First-principles data

Ir/Cu(100) (single adatom) was studied in transition-state theory on PBEsol with r2SCAN+rVV10's prefactor (remark: the same calculation in r2SCAN+rVV10 missed its lab check on barriers; the prefactor is assumed, and may be tenfold off), where its surface exchange rate per path for the adatom at 25 °C equals 11 s⁻¹, its surface exchange rate per path for the adatom at 100 °C equals 2200 s⁻¹, its surface exchange rate per path for the adatom at 250 °C equals 920000 s⁻¹ and its surface exchange rate per path for the adatom at 400 °C equals 2.6e+07 s⁻¹.